Computed values

SnSiO4 (Pmn2_1), (100) slab, 4.4-Å-thick slab by r²SCAN -> ionisation energy 7.02 eV